YNb2Al4 (I4/mmm, tetragonal), W at the Nb position (W_Nb), 1 in every 8 substituted by rev-vdW-DF2 -> average DOS within approximately ±0.4 eV of the Fermi level 0.545 states/eV per atom